## zinc blende Sn0.5Ge0.5, (110) slab, H-terminated 11.0 Å slab
PBE results
ionization energy: 4.49 eV

## cubic zirconium(III) nitride, (001) slab, thickness t = 4.6 Å
PBE results
D(E) averaged from about 0.2 eV below to about 0.2 eV above EF: 0.435 states/eV per atom

## cubic Ge3N4 (trigermanium tetranitride) (I-43d, No. 220), neutral vacancy on the germanium sublattice (VGe), N-rich environment, 28 atoms per supercell
SevenNet-l3i5 (machine-learned potential) results
defect formation energy: 8.22 eV

## rhombohedral B2CTe (R3m, No. 160), 2D sheet, layer count 1
PBEsol results
calculated E_gap: 0.00 eV

## Hf2CoCuGe2 (R3m), (11-20) surface, 6.2 Å film
PBEsol results
average nearest-neighbor distance: 2.440 Å
distance between the top and bottom atomic planes of the slab: 4.255 Å
minimum distance between any two atoms: 2.390 Å

## monoclinic SnAlCu3Ag3 (Pm, No. 6), zinc substituting for copper (ZnCu) (site 1 of 3), on 1 of 12 sublattice sites
PBE results
D(E) averaged from about 0.4 eV below to about 0.4 eV above EF: 0.278 states/eV per atom

## monoclinic ordered GaSe0.875S0.125 (Cm, No. 8)
PBE+D3(BJ) results
volume: 24.2 A^3/atom

## HfZr3CN3 (P3m1), F substituting for C, 1 in 4
PBEsol results
D(E) averaged from about 0.4 eV below to about 0.4 eV above EF: 0.265 states/eV per atom

## KTlI2 (P4/mmm), (110) surface, 12.2 Å film
PBE results
average nearest-neighbor distance: 3.578 Å
distance between the top and bottom atomic planes of the slab: 9.162 Å
minimum distance between any two atoms: 3.488 Å

## rock salt tin monophosphide
optB86b-vdW results
D(E) averaged from about 0.4 eV below to about 0.4 eV above EF: 0.340 states/eV per atom

## orthorhombic Ge5Si (Imm2, No. 44), (010) slab, H-terminated 12.1 Å slab
HSE06@PBE results
ionization energy: 4.73 eV

## L12 Pd3Au (Pm-3m, No. 221), (111) slab, thickness t = 11.3 Å
PBE results
workfunction: 5.29 eV

## HfS2, sheet
PBEsol results
ionization energy: 6.92 eV

## tetragonal CoMnV2 (P4/mmm, No. 123), (110) slab, thickness t = 6.1 Å
vdW-DF-cx results
surface formation energy: 3.09 J m⁻²

## tetragonal Pb3SeTe2 (I4/mmm, No. 139)
PBEsol results
lattice parameter a: 4.488 Å
cell length c: 18.94 Å
calculated density: 8.319 g/cm^3
average nearest-neighbor distance: 3.106 Å
average bond length from Se to its 6 closest atoms: 3.128 Å

## RhCoAl2 (P4/mmm), neutral Rh-on-Co antisite, 32-atom cell
PBEsol results
D(E) averaged from about 0.4 eV below to about 0.4 eV above EF: 0.368 states/eV per atom
spin polarization ratio near the Fermi energy: 8.17 %
net magnetic moment of the simulation cell (spin only): 1.16 Bohr magnetons
highest spin magnetic moment among all atomic sites: 0.247 Bohr magnetons